When a single Co adatom on Ta(110) with 0.25 ML Cr substituted into the top layer is calculated with DFT (PBEsol) (remark: functionals disagree on its spin; the added element's arrangement is assumed), the shortest adatom–Ta bond length at the saddle point of the hop with the lowest activation energy is 2.29 Å, the Δz from the clean surface's topmost atom, at the saddle point of the hop with the lowest activation energy is 1.72 Å, the Bader charge in the transition state (TS) of the easiest hop is -0.54 e and the unsigned Hirshfeld spin moment of the adatom in the transition state for the easiest hop is 0.92 μB.